At the optB88-vdW//rev-vdW-DF2 level, adsorbed NH on the (0001) surface of ruthenium (1.02 nm² cell) (remark: a forced packing, past saturation) shows a mean reaction energy per adsorbate for forming the adlayer from NH3(g) and H2(g), at 16.7 nm⁻² of 0.60 eV.